When the chromium interstitial in monoclinic zirconia [P21/c] is calculated with HSE06 hybrid DFT (remark: a lower state may be missing; less sure for a partly filled d or f shell; a charge may not be stable; the host's gap may be too narrow; this method missed its lab check), the transition level below conduction band (0/-1) is 0.29 eV.
We ran HSE06 (relaxed in HSE06) on F on O's site in amorphous In-Ga-Zn oxide (In:Ga:Zn = 10:1:1) (at an O site originally bonded to Zn at 2.03 Å, In at 2.13 Å, In at 2.16 Å, In at 2.37 Å) (remark: a learned potential made the glass; not checked against measurements; one site in one model; one of its charges may have a lower form; includes a lasting rearrangement of the glass) and found that its transition level below conduction band (+1/-1) is -0.72 eV.
We ran HISS on interstitial O in amorphous In-Zn oxide (In:Zn = 1:2) (at a site where it rests at charge 0 as a peroxide ion, with O bonded to Zn at 1.97 Å, Zn at 2.08 Å, and O bonded to In at 2.13 Å, In at 2.23 Å, Zn at 2.42 Å) (remark: a learned potential made the glass; not checked against measurements, and a related check on crystals missed; one site in one model; includes a lasting rearrangement of the glass) and found that its transition level below conduction band (0/-2) is 0.96 eV and its transition level above valence band (0/-2) is 1.98 eV.
We ran DD-PBE0 on an O vacancy holding one H in amorphous In-Ta oxide (In:Ta = 5:1) (site-averaged) (remark: a learned potential made the glass; not checked against measurements; single trapped electrons weren't searched, and may be lower in hybrids; at some sites another trap is over 1 eV lower) and found that its transition level below conduction band (+1/-1) is -0.38 eV and its transition level below conduction band (+1/-1, after any downhill hop at each charge) is -0.51 eV.
When the O-site Cl dopant in amorphous InGaZnO (In/Ga/Zn = 2/1/2) (O site with bonds of 1.88 Å to Zn, 2.07 Å to Ga, and 2.16 and 2.34 Å to In before substitution) is calculated with HSE06 hybrid DFT (remark: a learned potential made the glass; not checked against measurements; one site in one model; one of its charges may have a lower form; includes a lasting rearrangement of the glass), the transition level below conduction band (+1/-1) is -0.64 eV.
When a substitutional fluorine impurity (F_O) in amorphous InGaZnO4 prepared by melt quenching at 270 K/ps (threefold O site in the pristine host, with Ga at 1.80 Å and In at 2.16 and 2.17 Å) is calculated with r2SCAN meta-GGA (remark: a learned potential made the glass; not checked against measurements; one site in one model; one of its charges may have a lower form; includes a lasting rearrangement of the glass; in a larger cell the conduction band may take its electrons), the transition level below conduction band (+1/-1) is -0.62 eV.
We ran HSE06 hybrid DFT on oxygen vacancy (V_O) in amorphous indium tin oxide with In:Sn = 1:1 (O site with 2 In + 1 Sn neighbours, averaged over 4 sites) (remark: a learned potential made the glass; not checked against measurements; the RPA puts such levels lower in energy; some of its traps are shallow in r2SCAN, and may ionise in a larger cell) and found that its transition level below conduction band (+2/0) is -0.41 eV and its transition level below conduction band (+2/0, with both charges kept at one site) is 0.03 eV.
We ran HISS on self-trapped holes (a peroxide at charge +2) in amorphous In-Ga-Zn oxide (In:Ga:Zn = 2:3:1) (within a few Å of a VBM O site, initial bond lengths: O–Ga 1.86 Å, O–Zn 1.88 Å, O–In 2.06 Å) (remark: a learned potential made the glass; not checked against measurements, and a related check on crystals missed; one site in one model) and found that its transition level below conduction band (+2/0) is 2.12 eV and its transition level above valence band (+2/0) is 1.45 eV.